DFT results

r2SCAN predicts that Ta2Nb3W (Cmmm) has a nearest neighbours (Nb–W) of 2.80 Å and a nearest neighbours (Ta–Nb) of 2.82 Å.

r2SCAN predicts that Mn2SnS4 (Imma) has a nearest neighbours (Mn–S) of 2.36 Å and a nearest neighbours (Sn–S) of 2.53 Å.

r2SCAN gives HgZnF5 (C2/c) a nearest neighbours (Zn–F) of 1.95 Å and a nearest neighbours (Hg–F) of 2.05 Å.

r2SCAN gives Rh4Pt (Immm) a nearest neighbours (Rh–Rh) of 2.66 Å and a nearest neighbours (Pt–Pt) of 2.71 Å.